Computed values

crystal & symmetry & system & theory & remark & result & experiment \\
\hline
ZnPt3 & I4/mmm & - & r2SCAN-L & - & density of states within about 0.2 eV of the Fermi level 1.173 states/eV per atom; mean Fermi velocity 2.553 10⁵ m/s & - \\
Sn2Pd2AuSb & R-3m & - & DFT-r2SCAN & - & volume 22 Å³ per atom & - \\
SnPb3MgS5 & R3m & uniaxial [0001] strain of -3.6% & DFT-PBEsol & without LO-TO splitting & highest zone-center phonon frequency 271 cm⁻¹ & - \\
AlGaInPAs2 & Cm & - & optB88-vdW & - & calculated band gap 0.9 eV & - \\
CuNiHf & I4mm & - & RPA@r2SCAN & - & formation energy -0.3 eV per atom & - \\
VRu2Zn & P4/mmm & -1% uniaxial strain along [110] & MS-B86bl & - & calculated band gap 0.0 eV & - \\
GaZn3Ni3 & R-3m & - & DFT-r2SCAN & - & resistivity from phonons at 300 K (in the basal plane) 16.31 μΩ cm; resistivity from phonons at 300 K (along c) 14.04 μΩ cm; electron-phonon coupling constant λ 0.258; electrons' mean free path at 300 K 9.448 nm & - \\
AlGa2Ni2 & P-3m1 & - & HSE12 & without LO-TO splitting & highest zone-center phonon frequency 354 cm⁻¹ & - \\
ZrTe2S & P21/m & on the lattice of TiTe2S & rVV10 & without LO-TO splitting & highest zone-center phonon frequency 315 cm⁻¹ & - \\
Ge5Se4Te & Immm & - & rev-vdW-DF2 & - & volume 24 Å³ per atom & - \\
Al2S2Se & Imm2 & - & DFT-r2SCAN & - & hole mass (harmonic mean over directions) 0.817 m_e & - \\
In5Al2P4As3 & R3m & +2.4% biaxial strain in the (0001) plane & PET-OMAD-S+D3(BJ) (machine-learned potential) & - & lowest optical phonon at the zone centre (negative if imaginary) 28.58 cm⁻¹ & - \\
InTa4C2P & P-6m2 & - & MACE-MPA-0 (machine-learned potential) & - & elastic constant C44 106.5 GPa; Poisson's ratio (Hill average) 0.285; longitudinal speed of sound in a polycrystal 5.345 km/s; transverse speed of sound in a polycrystal 2.931 km/s; elastic Debye temperature 398.2 K & - \\
Pb3Sn3S2Se4 & C2 & - & DFT-PBEsol & - & density 7.124 g/cm³; mean distance to the nearest neighbour 2.932 Å; lattice constant a 7.292 Å; lattice constant b 12.63 Å; lattice constant c 7.292 Å; β of the conventional cell 109.5 ° & - \\
BN & F-43m & shear strain of +2.25% between the [110] and [001] directions & HSE06+BSE & - & refractive index at 589 nm with excitons 2.243 & unstrained BN (zincblende, F-43m): refractive index 2.117 (nominally at 540-590 nm) \\
Ni2PdRu & P4/mmm & cell parameters taken from MnPdNi2 & HISS & - & spin polarisation near the Fermi level -48.12 %; largest spin moment on one atom 2.730 μB & - \\
AgIrSc2 & P4/mmm & - & DFT-PBEsol & - & density of states within about 0.2 eV of the Fermi level 0.619 states/eV per atom; mean Fermi velocity 4.892 10⁵ m/s; shear modulus (Hill average) 50.14 GPa; Young's modulus (Hill average) 133.8 GPa; elastic constant C11 222.0 GPa; elastic constant C12 80.74 GPa & - \\
TaAlC2 & P4/mmm & - & DFT-PBEsol & - & formation energy -0.1 eV per atom & - \\
InP & - & shear strain of +3.6% between the [001] and [110] directions & HSEsol & - & lowest optical phonon at the zone centre (negative if imaginary) 305.4 cm⁻¹ & - \\
LiFeO6Cl & P312 & - & TM & - & formation energy -0.5 eV per atom & - \\
Na2HgGeSe4 & I-42m & - & r2SCAN+SOC & - & formation energy -0.7 eV per atom & - \\
AlPd2Y & P63/mmc & shear strain of +3.38% between the [11-20] and [1-100] directions & HSE03 & - & calculated band gap 0.0 eV & - \\
ScGa2AsS3 & Cm & - & DFT-r2SCAN & - & mean electron effective mass 0.41 electron masses & - \\
pyrochlore V2Lu2O7 & Fd-3m & +2.4% strain along the [110] axis, no transverse cell relaxation & MACE-MPA-0 (machine-learned potential) & - & energy relative to the unstrained cell 5.911 meV/atom; uniaxial stress, positive in tension 6.820 GPa & - \\